Crystal & Symmetry & Method & Theoretical bandgap [eV] \\
\hline
MgIn$_{2}$TiO$_{6}$ & #146 & HSE06 & 4.3 \\
Tl2TcCl4F2 & C2/m & r2SCAN+rVV10 & 1.7 \\
Sr$_{2}$TiPd$_{3}$As$_{4}$ & #115 & r2SCAN & 0.0 \\
LiCdF$_{3}$ & #182 & HSE06 & 6.0 \\